Simulation summary

## hydroxylated cubic bixbyite In2O3(111) (3.4 bridging OH/nm²), surface In atom (bonded to 5 O, and to O of the adsorbate; 1.3 Å below the adsorbate-free surface's top heavy atom) beside reacted acetylacetone (enol) (split into C5H7O2 (on In) and H (on O)), coverage 0.56 per nm²
HSE06 ΔSCF on r2SCAN+rVV10 geometries results
remark: other products may be lower
In 3d5/2 relative binding energy (substrate line set to zero): 0.51 eV